Calculated properties

Compound	Space group	System	Method	E_f [eV]
Rb3CuO2	P21/c	neutral O vacancy, O-rich	r2SCAN meta-GGA	4.7